Calculated properties

According to PBEsol, SrSnTi2O6 in R3 has an elastic constant C13 of 53.26 GPa, an elastic constant C33 of 69.82 GPa, an elastic constant C44 of 38.79 GPa, a Poisson's ratio (Hill average) of 0.295, a longitudinal speed of sound in a polycrystal of 5.331 km/s and a transverse speed of sound in a polycrystal of 2.875 km/s. At the PET-OMAD-S (machine-learned potential) level, Ag5 Si3 in C2/m shows a bulk modulus of 102 GPa. At the PBEsol level, Bi1 Ge1 La1 N2 O2 in P3m1 shows a static dielectric constant of 22.4. At the PBEsol level, Ir2Sn2SeS in Pc (+2.4% biaxial strain in the (010) plane) (remark: doubtful) shows a hole mass (harmonic mean over directions) of 0.283 m_e.